DFT results

| formula | symmetry | case | theory | result |
|---|---|---|---|---|
| rhombohedral Ga3InAs2Sb2 | R3m, no. 160 | (11-20) plane strained biaxially by -3% | GGA-PBEsol | energy relative to the unstrained cell 17.63 meV/atom; mean in-plane stress, positive in tension -3.445 GPa |
| tetragonal BiYO2I2 | P4mm, no. 99 | biaxially strained by +3% in the (001) plane, cell otherwise fixed | r²SCAN+D3(BJ) | energy relative to the unstrained cell 19.29 meV/atom; mean in-plane stress, positive in tension 3.985 GPa |
| zincblende boron monophosphide | F-43m, no. 216 | uniaxial strain ∥ [110]: +1% | r²SCAN+D3(BJ)-ATM | energy relative to the unstrained cell 1.436 meV/atom; uniaxial stress, positive in tension 3.947 GPa |
| Cu2In2S3Te | C2 | +1.2% shear strain between [100] and [010] | PET-MAD-S 1.6+D3(BJ) (machine-learned potential) | energy relative to the unstrained cell 0.387 meV/atom; shear stress 0.435 GPa |
| YScAl2N4 | C2/m | -1.2% biaxial strain in the (010) plane | r2SCAN meta-GGA | energy relative to the unstrained cell 3.852 meV/atom; mean in-plane stress, positive in tension -4.906 GPa |
| rhombohedral SnBaK2I6 | R3, no. 146 | uniaxial strain ∥ [11-20]: +0.8% | MACE-MPA-0 (machine-learned potential) | energy relative to the unstrained cell 0.103 meV/atom; uniaxial stress, positive in tension 0.081 GPa |
| Y2ZrScP2 | Immm | +0.8% biaxial strain in the (001) plane | PET-OMAD-S (machine-learned potential) | energy relative to the unstrained cell 1.507 meV/atom; mean in-plane stress, positive in tension 1.475 GPa |
| tetragonal cadmium monosulfide | P42/mnm, no. 136 | -3.6% [110] uniaxial strain, lateral dimensions fixed | Stillinger-Weber (force field) | energy relative to the unstrained cell 15.29 meV/atom; uniaxial stress, positive in tension -5.244 GPa |
| cubic Mg4SSe3 | Pm-3m, no. 221 | -1.5% [001] uniaxial strain, lateral dimensions fixed | DFT-LDA | energy relative to the unstrained cell 2.089 meV/atom; uniaxial stress, positive in tension -2.328 GPa |
| trigonal Sn3SeS5 | P3m1, no. 156 | (0001) plane strained biaxially by -0.75% | r²SCAN+D3(BJ) | energy relative to the unstrained cell 1.324 meV/atom; mean in-plane stress, positive in tension -1.217 GPa |
| 3R graphite (carbon) | - | strained +3.38% in shear between [1-100] and [11-20] | BEEF-vdW | energy relative to the unstrained cell 13.81 meV/atom; shear stress 13.59 GPa |
| CuInSiS4 | I-4 | +1% biaxial strain in the (001) plane, other dimensions held | GGA-PBEsol | energy relative to the unstrained cell 1.205 meV/atom; mean in-plane stress, positive in tension 0.895 GPa |